Calculated properties

| Formula | Symmetry | Functional | Remark | Formation energy [eV/atom] |
|---|---|---|---|---|
| SrPdZn | Pnma, #62 | PET-OMat-S (machine-learned potential) | - | -0.56 |
| HfTaNb | P3m1, #156 | DFT (PBEsol) | - | 0.06 |
| BaLa₂Se₃ | P3̄m1, #164 | DFT (PBEsol) | - | -2.03 |
| SrIr₂Si₂ | P4/nmm, #129 | OFR2 | doubtful: it includes the strain energy of another functional's geometry | -0.84 |